DFT (PBEsol) predicts that the band of the rock of CH2 bonded to C and N (mixed with the C-C stretch of CH2 bonded to C and N; the 3rd highest in wavenumber of 4 such; one mode per cell) at the reacting site after the step O-H* + SiMe3(NC4H8) → O-SiMe2(NC4H8)* + CH4 on α-cristobalite SiO2(101) with 4.9 single silanols per nm² (1.6 nm² cell) (remark: such values missed their lab check in r2SCAN+rVV10; the product may have lower forms) has a ν̃_harm of 936 cm⁻¹.
r2SCAN+rVV10 gives the band of the Hf-N stretch of NH2 bonded to two Hf (one mode per cell) at the reacting site after the step N-H* + MoO2Cl2 → N-MoO2Cl* + HCl on aminated monoclinic HfO2(001) with 3.8 bridging NH2 and 3.8 bridging OH per square nanometre (1.1 nm² cell) (remark: such values missed their lab check in r2SCAN+rVV10; the product may have lower forms; less sure, as it couples to atoms that were held) a ν̃_harm of 502 cm⁻¹.
HSE06 at r2SCAN's lattice gives B substituting for Si neighboring Ga substituting for Si in 4H-carborundum (P6_3mc) (4H polytype, charge -1, C1 symmetry, local vibrational mode: the 2nd highest of 3, in a phonon gap) (remark: its lab check passed, but had no case like this) a harmonic mode frequency ω (96-site supercell, Brillouin zone sampled at one point) of 715 cm⁻¹.
r2SCAN+rVV10 gives the band of the wag of SiH2 bonded to C and Si (mixed with the rock of CH3 bonded to Si; Si-C stretch of CH3 bonded to Si; one mode per cell) at the reacting site after the step SiH3CH3(g) → SiH2CH3* + H* (at the two atoms of one dimer (bare Si and bare Si)) on clean Si0.25Ge0.75(001)-2×1 (2.5 nm² cell) (remark: the product may have lower forms) a ν̃_harm of 677 cm⁻¹ and a harmonic wavenumber ν̃ of the deuterated analogue (D instead of H) of 502 cm⁻¹.
DFT (PBEsol) predicts that the band of the N-H stretch of weakly hydrogen-bonded NH2 bonded to Si (one mode per cell) at the reacting site after the step N-H* + HfI4 → N-HfI3* + HI on β-Si3N4(0001) with 6.0 NH2/nm² and 6.0 NH/nm² (1.5 nm² cell) (remark: such values missed their lab check in r2SCAN+rVV10; the product may have lower forms) has a ν̃_harm of 3322 cm⁻¹.
r2SCAN+rVV10 gives the band of the O-H stretch of weakly hydrogen-bonded OH bonded to Ga and W (one mode per cell) at the reacting site after the step O-H* + WF6 → O-WF5* + HF on amorphous InGaZnO4 with 6.9 OH per nm² (1.2 nm² cell) (remark: such values missed their lab check in r2SCAN+rVV10; one small patch, and a learned potential made the glass; the product may have lower forms) a ν̃_harm of 3647 cm⁻¹ and a harmonic wavenumber ν̃ of the deuterated analogue (D instead of H) of 2656 cm⁻¹.
DFT (PBEsol) predicts that the band of the wag of GeH2 bonded to two Ge (one mode per cell) at the reacting site after the step Ge2H6(g) → Ge2H5* + H* (at the two atoms of one dimer (bare Ge and bare Ge)) on clean Si(001)-2×1 (2.4 nm² cell) (remark: the product may have lower forms) has a ν̃_harm of 545 cm⁻¹.
rev-vdW-DF2 gives the band of the skeletal bend at N bonded to two C, Ru and Ti (mixed with the Ti-N stretch of N bonded to two C, Ru and Ti; the higher in wavenumber of 2 such; one mode per cell) at the reacting site after the step Ti(NMe2)4 → Ti(NMe2)3* + NMe2* on p(2×2)-O on Ru(0001) at a quarter monolayer in hcp hollows (1.0 nm² cell) (remark: such values missed their lab check in r2SCAN+rVV10; the product may have lower forms) a ν̃_harm of 493 cm⁻¹.